cubic BaZrO3 [Pm-3m], -3% biaxial strain in the (001) plane
functional: rigid-ion Morse (force field)
energy relative to the unstrained cell: 39.75 meV/atom
mean in-plane stress, positive in tension: -15.54 GPa

cubic ordered Al0.75Ga0.25As [P-43m, No. 215], +4.5% biaxial (111) strain at constant perpendicular cell length
functional: GFN1-xTB (tight binding)
energy relative to the unstrained cell: 36.22 meV/atom
mean in-plane stress, positive in tension: 5.129 GPa

tetragonal ordered Cd0.25Hg0.75Br2 [P-42m, No. 111], under biaxial strain of +2% in the (001) plane
functional: PET-OMAD-S+D3(BJ) (machine-learned potential)
energy relative to the unstrained cell: 1.167 meV/atom
mean in-plane stress, positive in tension: 0.314 GPa

monoclinic TaWMoSi6 [Cm, No. 8], +4.5% shear deformation between [100] and [010]
functional: SevenNet-0 (machine-learned potential)
energy relative to the unstrained cell: 4.940 meV/atom
shear stress: 2.596 GPa